DFT results

orthorhombic CoFe$_{2}$Ni$_{5}$ in #47, +2.4% uniaxial strain along [001] | PET-OMat-S (machine-learned potential) | energy relative to the unstrained cell: 2.735 meV/atom | uniaxial stress, positive in tension: 3.430 GPa
TiMoVO6 in P-31c, on the lattice of TiMoTaO6 | TASK | largest spin moment on one atom: 1.806 μB
tetragonal Al$_{4}$Gd$_{2}$PtSi$_{2}$ in #139 | PBEsol | density: 6.638 g/cm³ | mean distance to the nearest neighbour: 2.648 Å | lattice constant a: 4.172 Å | lattice constant c: 19.36 Å | mean distance from the Pt site to its 8 nearest neighbours: 2.510 Å
trigonal In$_{3}$NiPd$_{2}$ in #156 | r2SCAN | density of states within about 0.2 eV of the Fermi level: 0.442 states/eV per atom
BaCrO4 in I41/a | PBEsol | formation energy: -2.5 eV per atom [lab value: BaCrO4 (Pnma): formation enthalpy = -1446 kJ/mol (298 K)]
Mg4ZnSeTe4 in I-4m2 | PBEsol | lowest optical phonon at the zone centre (negative if imaginary): 35.14 cm⁻¹
monoclinic C$_{10}$H$_{8}$N$_{3}$O$_{6}$V in #5 | RS-DDH | theoretical smallest direct gap: 5.528 eV
tetragonal Ga$_{2}$In in #139 | HSE06 (remark: doubtful: it relaxed to a cell whose proportions differ from the given one's by over 8%) | formation energy: 0.1 eV per atom